First-principles data

At the HSE06 level, Ba₃Fe₃Si₂TaO₁₄ (P321) (120-degree spin ordering) shows a computed VBM–CBM gap of 4.23 eV.
According to HSE06, MnFe2Al4 (R-3m) has a computed VBM–CBM gap of 0.00 eV.
According to evGW0@PBEsol, IF₅ (Cmc2₁) has a computed VBM–CBM gap of 9.30 eV.
At the r2SCAN+SOC level, Ta4Ge3P (R-3m) shows a computed VBM–CBM gap of 0.00 eV.
According to LDA (VWN), Mo2N (I41/amd) has a computed VBM–CBM gap of 0.00 eV. When Mo2N (phase not stated) is measured, the band gap is 0 eV (a metal, no gap).
According to B1WC, Ge2BiNbO6 (R3) has a computed VBM–CBM gap of 2.74 eV.
At the HSEsol level, HgS (P63/mmc) shows a computed VBM–CBM gap of 0.00 eV. As measured, HgS (red HgS, P3121) has a band gap of 2.1 eV.
According to HSE06, AuIn₂BiSe₂ (I4̄m2) has a computed VBM–CBM gap of 0.00 eV.